{"formula": "monoclinic zirconia", "case": "iron replacing zirconium, charge +1, spin 5/2, about C1 symmetry, nucleus: O with 1 Fe at 1.87 Å and 2 Zr at 2.11 Å, 1.87 Å from the atom with the most spin", "xc": "DFT-HSE06", "¹⁷O isotropic hyperfine coupling constant [MHz]": -2.95, "anisotropic ¹⁷O hyperfine coupling constant b (A∥ = a + 2b) [MHz]": 3.63, "nuclear quadrupole coupling constant of ¹⁷O [MHz]": -5.47, "asymmetry of the EFG tensor": 0.12, "spin-up minus spin-down electron count in the atom's Voronoi cell [electrons]": -0.013, "Ns↑ − Ns↓ in the atom's PAW sphere [electrons]": 0.001}
{"formula": "H-terminated 4H-SiC(0001) (one H per surface Si atom)", "case": "etch step (*C)3SiH + O(g) → (*C)3Si• + OH(g) (O• taking H), periodic slab with a lateral area of 0.98 nm²", "xc": "r2SCAN+rVV10", "remark": "not checked against measurements; on the hexagonally stacked one of this polytype's two terraces; other bonds change too", "overall reaction energy (isolated reactants to isolated products) [eV]": -0.75, "energy of the adsorbed products relative to the separated reactants [eV]": -2.22, "desorption energy of the gas-phase product [eV]": 1.47}
{"formula": "gas-phase ion-pair formation e⁻ + Mo(OMe) → Mo⁺ + OCH3⁻ + e⁻", "xc": "CCSD(T)//ωB97X-D3(BJ)", "remark": "not checked against measurements", "thermochemical reaction threshold ΔE(0 K) [eV]": 8.61}
{"formula": "amorphous SiO2 surface bearing 4.1 OH per square nanometre", "case": "etch step (*O)3Si(OH) + HF(g) → (*O)3SiF + H2O(g) (HF replacing OH, with a neighbouring group of the surface as the proton's relay), one Si at the site coordinated before the step to O at 1.60, 1.63, 1.64 and 1.64 Å, 1.45 nm² simulation cell", "xc": "rev-vdW-DF2//r2SCAN+rVV10", "remark": "r2SCAN+rVV10 missed its lab check on barriers; one patch of a glass that a learned potential made; one site of one small amorphous model; the surface is metastable, as it has a lower form", "activation energy Ea, referenced to the adsorbed state [eV]": 1.40, "relative energy of the transition state, with the separated reactants as zero [eV]": 0.87, "ETS − E_products(ads) [eV]": 1.29}